[ωB97M-V//r2SCAN+rVV10] amorphous SiO2 surface bearing 4.1 OH groups per nm², reaction O-H* + HfCl4 → O-HfCl3* + HCl at a full inhibitor layer of 1,3-diisopropylimidazol-2-ylidene (bound by IiPr + H* → C9H17N2*; 0.7 per nm²), A = 1.45 nm² per cell (remark: not checked against measurements; one patch of a glass that a learned potential made; the slab has a lower form): energy of the transition state with respect to the separated reactants = -1.44 eV, activation barrier from the adsorbed state = 1.24 eV, transition-state destabilization by the inhibitor (positive if raised), inhibited minus uninhibited surface at their respective best sites = -0.73 eV, final-state energy with products adsorbed, relative to reactants at infinite separation = -2.34 eV, energy of the separated products relative to the separated reactants = -2.01 eV